Simulation summary

DFT-r2SCAN predicts that Mn5Os2Ga (P-4m2) has a crystal density of 10.91 g/cc, an energy relative to competing phases of -6 meV atom⁻¹, a cohesive energy Ec of 4.54 eV per atom and a N(EF) of 0.44 per eV per atom.